According to ωB97M-V/C-PCM//B3LYP-D4, the cleavage of the Zr–O bond by aqueous HF2⁻ in the Zr(OH)3-OZr(OH)3 cluster model of ZrO2 (1 M etchant, 4 more waters treated explicitly, bond from the metal to the incoming group forms first) (remark: this method missed its lab check; includes the metal's uptake of water; the metal may hold too few waters; forms with a further bridge, which can be much lower, were left out) has a reactant-complex free energy at 25 °C, referenced to the free reactants of -135.7 kJ mol⁻¹, a first transition-state free energy referenced to the reactants at infinite separation (zirconium–fluorine bond formation, 25 °C) of -114.1 kJ mol⁻¹, a G_rel of the 1st intermediate (intact bond, new metal-bound group other than H2O, T = 25 °C, referenced to separated reactants) of -174.6 kJ mol⁻¹, a relative Gibbs free energy of transition state 2 vs. separated reactants, Zr–F bond forming and Zr–O bond breaking, at 25 °C of -152.6 kJ mol⁻¹, a ΔG of the second intermediate vs. separated reactants (bond intact, new ligand other than H2O on the metal, 25 °C) of -205.1 kJ mol⁻¹ and a Gibbs energy of the third transition state relative to the separated reactants (Zr-O forms and Zr-O breaks, 25 °C) of -159.9 kJ/mol. At the DD-RSH-CAM level, Au(Sb) in stibnite (Sb2S3) (4c site, 6-fold coordinated by sulfur, average site–S distance 2.84 Å) shows a shortest Au–S bond length, q = +2 of 2.37 Å, an Au dopant offset from the lattice site at q = +2 of 1.01 Å, a shortest Au–S bond length, q = 0 of 2.37 Å, an Au dopant offset from the lattice site at q = 0 of 0.90 Å, a shortest Au–S bond length, q = -1 of 2.44 Å and an Au dopant offset from the lattice site at q = -1 of 0.89 Å.